Task: estimate the MACE-MPA-0 (machine-learned potential) result for a neutral C interstitial (C_i) in Sn3CaBa4O12 (Im-3m, No. 229) (vs. pure elements, 40 atoms/cell).
Answer: E_form -4.18 eV

Task: estimate the MACE-MPA-0 (machine-learned potential) result for a neutral Zn vacancy defect (Vac_Zn) (12-fold site) in Zn9Cu3Mg (P-1, No. 2) (vs. pure elements, 26 atoms/cell).
Answer: E_form 0.72 eV

Q: What does r2SCAN give for a neutral Pt-on-Pd antisite (Pt_Pd) (next to 2 Mg, 8 Pd and 2 Pt) in Pd8Pt3Mg2 (P-1, No. 2) (vs. pure elements, 26 atoms/cell)?
A: The E_form is -0.04 eV.

Task: estimate the r2SCAN result for a neutral Ta vacancy defect (Vac_Ta) (site 2 of 3) in TiNb2Ta3C6 (P1, No. 1) (vs. pure elements, 24 atoms/cell).
Answer: E_form 4.80 eV

Task: estimate the PBEsol result for a neutral Al vacancy defect (Vac_Al) (site 2 of 3) in Al2CuTi3 (P2/m, No. 10) (vs. pure elements, 24 atoms/cell).
Answer: E_form 2.85 eV

Task: estimate the LDA result for a neutral P self-interstitial (P_i) in Al2GaInP4 (I-4, No. 82) (vs. pure elements, 32 atoms/cell) (remark: doubtful: it includes the strain energy of another functional's geometry).
Answer: E_form 2.93 eV

Task: estimate the r2SCAN result for a neutral Sn-on-Au antisite (Sn_Au) (next to 1 Au, 1 In and 6 Sn) in Sn3In3Au3Pd (P3m1, No. 156) (vs. pure elements, 30 atoms/cell).
Answer: E_form 0.98 eV

Task: estimate the PBEsol result for a neutral F vacancy defect (Vac_F) (6-fold site) in ZnCs2F5 (P4/mmm, No. 123) (vs. pure elements, 32 atoms/cell).
Answer: E_form 0.58 eV